Computed values

| Formula | System | Functional | Remark | Reaction energy for separately adsorbed reactants and products [eV] |
|---|---|---|---|---|
| reaction RuO(PhEt)* → Ru(PhEt)* + O* on Ru(0001) | PhEt: ethylbenzene | r2SCAN+rVV10//rev-vdW-DF2 | this method puts whole depositions too far uphill | -0.60 |
| the reaction MoOCl3* → MoOCl2* + Cl* on Mo(321) | - | r2SCAN+rVV10//rev-vdW-DF2 | this method puts whole depositions too far uphill | -0.81 |